Task: estimate the DFT (LDA) result for a (10-10) slab of rhombohedral Cs4BeP2 (space group R-3m, rhombohedral) (thickness t = 8.6 Å).
Answer: theoretical band gap E_g 0.2 eV